DFT results

Task: estimate the PET-MAD-S 1.6 (machine-learned potential) result for LiSbTa$_{2}$N$_{4}$ in I$\bar{4}$m2, tetragonal.
Answer: volume per atom 10.9 Å^3/atom

Task: estimate the PET-OMAD-S (machine-learned potential) result for TlBi$_{2}$ in P6/mmm, hexagonal.
Answer: volume per atom 30.4 Å^3/atom